r2SCAN+rVV10//rev-vdW-DF2 gives the elementary step CCHCH(O)CCC* + * → CCCCHO* + CHC* on Ru(10-11) (remark: the same calculation in rev-vdW-DF2 missed its lab check) an activation barrier from the adsorbed reactant of 0.73 eV.

RPBE//rev-vdW-DF2 predicts that the dissociation of adsorbed CH3I into adsorbed CH3 and I on Mo(110) has an activation barrier from the adsorbed reactant of 0.33 eV and an energy of the transition state relative to the gas-phase reactant of -0.25 eV.